According to r2SCAN+rVV10, the reaction Y-O + NH3 → Y-NH2 + H-O of one molecule with one Y-O bond in amorphous Y2O3 (at one 2.44 Å bond picked as typical, with the attacked Y bonded to 6 O, and the leaving O to 4 Y at angles of 100°, 106° and 142° to the bond, in the product) (remark: a learned potential made the glass; other bonds change too; the attacked bond doesn't fully break) has a QTAIM charge of the attacked Y center of 2.22 e, an atoms-in-molecules (AIM) net charge of the leaving oxygen of -1.42 e, a QTAIM charge of the molecule's N atom of -1.57 e and a Bader charge of the transferred hydrogen of 0.60 e.